Calculated properties

r2SCAN+rVV10 predicts that the 180° domain wall on (10-10) in wurtzite GaN (the zigzag inversion boundary IDB*, at +3% biaxial strain across the polar axis) (remark: this method missed its lab check) has an expansion normal to the domain wall of 5 pm. r2SCAN ΔSCF on r2SCAN+rVV10 geometries gives a C atom (in C2H6Al; bonded to 3 H and Al, and to Ru of the surface) of reacted AlMe3 (split into C2H6Al (on O and Ru) and CH3 (on Ru)) on Ru(0001), with a quarter layer of O in hcp hollows (2×2) (coverage 0.99 per nm²) (remark: not checked against measurements; other products may be lower) a C 1s binding energy shift relative to C bonded to 3 H and Al in gas-phase trimethylaluminum, with the work function of the adsorbate-free surface added of -0.91 eV, an initial-state part of the C 1s shift (relative to C bonded to 3 H and Al in gaseous AlMe3, after adding the adsorbate-free surface's work function) of 1.83 eV and a final-state (screening) part of the C 1s shift (relative to C bonded to 3 H and Al in gaseous AlMe3, after adding the adsorbate-free surface's work function) of -2.74 eV. scalar-relativistic r2SCAN gives an isolated system of one neutral osmium atom and one neutral gold atom (lowest-energy state found, zero impact parameter, as a function of c.m. collision energy) (remark: not checked against measurements) a distance of closest approach r$_0$ at E = 300 eV of 1.016 Å, a distance of closest approach r$_0$ at E = 1000 eV of 0.780 Å and a distance of closest approach r$_0$ at E = 3000 eV of 0.590 Å. LAK on r2SCAN geometries predicts that an O atom (bonded to 1 In and 3 Ga; 2.76 Å from the defect) at an O vacancy holding one H (charge +1; as H on metal; the missing O was bonded to 3 In and 1 Zn; nearest metals In at 2.1 Å, In at 2.1 Å, In at 2.5 Å, Zn at 2.7 Å and Ga at 3.1 Å) in amorphous InGaZnO$_4$ quenched at 3 K/ps (remark: such values missed their lab check; a learned potential made the glass) has a ¹⁷O quadrupolar coupling constant C_Q of 2.54 MHz. HSE06-D3(BJ)//r2SCAN+rVV10 predicts that the reaction Al* + 3 F* + HCOOH(g) → AlF2(HCOO)(g) + HF(g) at the added Al atom (originally bonded to 5 F) on α-AlF$_3$(01-12) plus one AlF$_3$ unit (periodic surface cell, 1.92 nm² in area) (remark: r2SCAN+rVV10 missed its lab check on which materials etch) has an energy of the overall reaction per atom removed of 2.85 eV. r2SCAN+rVV10 gives a C atom (bonded to H, 2 C and Pt, and to Ti of the surface) of intact adsorbed Pt(MeCp)Me3 on bare C54-TiSi2(001) (coverage 0.64 per nm²) (remark: the thin slab distorts; the surface is metastable, as it has a lower form; partly dissociated, with a bond stretched by over 18%; at best metastable, as a reacted form is lower) a d(C–H) of 1.09 Å, a smallest bonded C–C distance of 1.46 Å, a length of the longest carbon–carbon bond of 1.47 Å, a d(C–Pt) of 2.28 Å, a C–Ti bond length to the surface of 2.52 Å and a height along the surface normal, measured from the adsorbate-free slab's topmost heavy atom of 2.8 Å. r2SCAN ΔSCF on r2SCAN+rVV10 geometries predicts that a surface Si atom (bonded to 3 N, and to O of the adsorbate; 0.3 Å below the adsorbate-free surface's top heavy atom) beside intact adsorbed acetylacetone (enol) on β-Si$_3$N$_4$ (0001) surface without adsorbates (surface coverage 0.67 nm⁻²) (remark: its lab check passed, but had no case like this; the surface is metastable, as it has a lower form; at best metastable, as a reacted form is lower) has an E$_B$(Si 2p3/2) (adsorbate-free surface E$_{vac}$ = 0, calibrated to one experimental line) of 107.94 eV, a XPS chemical shift of Si 2p3/2 from the substrate component of 1.13 eV, a Si 2p3/2 initial-state shift vs. the substrate line of 1.01 eV and a Si 2p3/2 core-level shift from the substrate line (final-state part only) of 0.12 eV. r2SCAN+rVV10 predicts that polar o-HfO$_2$ co-doped on the cation sublattice with Gd (6.25%) and Nb (6.25%) (stress-free cell, one SQS of composition Hf$_{28}$Gd$_2$Nb$_2$O$_{64}$, uniform +P to -P reversal, polar ↔ spacer layers) has a mean anion shift relative to the cation sublattice of 0.573 Å and a path-averaged dynamical charge of the anion of -1.96 e. r2SCAN-D4//ωB97X-D3(BJ) gives the gas-phase dissociative ionization e⁻ + MoO2(Me-amd)2 → MoO2(Me-amd)⁺ + Me-amd + 2 e⁻ (Me-amd: N,N'-dimethylacetamidinato) (remark: not checked against measurements) a thermochemical threshold E$_{th}$(0 K) of 9.95 eV. LAK on r2SCAN geometries gives a Ga atom (bonded to 4 O at 1.83 to 1.92 Å) (the higher in coupling of 2 such) in amorphous Ga-Zn mixed oxide with a molar Ga-to-Zn ratio of 2:1 (undefected host, quenched structure no. 1) (remark: such values missed their lab check; a learned potential made the glass; the sign means little, as η is near 1) a NQCC C_Q for Ga-71 of 15.7 MHz. r2SCAN+rVV10 with HSE06 band edges gives a substitutional gallium impurity at the boron site in hexagonal boron nitride (remark: may be too deep; the host's gap may be too narrow) a transition level (0/2-) above E$_v$ of 4.63 eV and a transition level (0/2-) below E$_c$ of 0.88 eV. transition-state theory on HSE06-D3(BJ)//r2SCAN+rVV10 predicts that the reaction O-H* + MoO2Cl2 → O-MoO2Cl* + HCl at a full inhibitor layer of acetic acid (bound by AcOH + OH* → C2H3O2* + H2O; 3.4 per nm²), less one molecule per cell, on amorphous SiO$_2$ with 4.1 OH/nm² (in-plane cell area 1.45 nm², pressure of the gas 10 Pa) (remark: not checked against measurements; an unconfirmed saddle; one patch of a glass that a learned potential made; the separated products may be too high; the slab has a lower form; with estimated vibrations) has a log10 of the net rate per site in s⁻¹ at 250 °C, for this reaction in the absence of competing ones of 0.3, a log10 of the net rate per site in s⁻¹ at 400 °C, for this reaction in the absence of competing ones of 0.1 and a log10 of the net rate per site in s⁻¹ at 550 °C, for this reaction in the absence of competing ones of 0.0. HISS predicts that an O vacancy occupied by a single H atom in a-In$_2$O$_3$ (remark: a learned potential made the glass; not checked against measurements; in r2SCAN it would probably ionise first at some sites) has a σ of the lowest single-hop energy barrier over sites, metal-bound H → hydroxyl, charge +1 of 0.31 eV. r2SCAN meta-GGA gives an O atom (bonded to 1 Ga and 3 Zn; 2.79 Å from the defect) at interstitial H (charge -1; as H on metal; nearest metals Zn at 1.7 Å, Ga at 1.9 Å, Zn at 2.6 Å, Ga at 2.9 Å and In at 3.0 Å) in amorphous InGaZnO_x (In/Ga/Zn molar ratio 1/2/1) (remark: not checked against measurements; a learned potential made the glass; usually not the lowest form at this charge; includes a lasting rearrangement of the glass; without the cell's charged background, about 0.2 eV higher per unit of positive charge; with the core hole its sign may differ) an O 1s binding energy shift in the initial-state approximation, relative to the O mean in the pristine film of -0.26 eV and an initial-state contribution to the O 1s binding energy shift, referenced to the same atom with no defect present of 0.14 eV. r2SCAN+rVV10 predicts that a 180° ferroelectric domain wall lying in the (10-10) plane of wurtzite Al$_{0.833}$Zn$_{0.083}$Hf$_{0.083}$N (IDB*-type inversion domain wall (zigzag), one random occupation of a 216-site cell) (remark: not checked against measurements) has a domain-wall energy of 217 mJ/m² and an average domain wall migration barrier per unit area for a one-step advance of a flat wall of 366 mJ/m². r2SCAN meta-GGA predicts that a defect pair of a substitutional fluorine impurity at the oxygen site and hydrogen in an interstitial position in bixbyite scandium(III) oxide (in the q = 0 charge state) has a q$_{Bader}$(Sc) for one atom 0.5 Å from the defect center of 2.03 e, a q$_{Bader}$(O) for one atom 1.7 Å from the defect center of -1.36 e, a q$_{Bader}$(O) for one atom 2.1 Å from the defect center of -1.37 e, a q$_{Bader}$(O) for one atom 2.6 Å from the defect center of -1.35 e, a q$_{Bader}$(Sc) for one atom 3.3 Å from the defect center of 2.06 e and a q$_{Bader}$(Sc) for one atom 3.4 Å from the defect center of 2.08 e.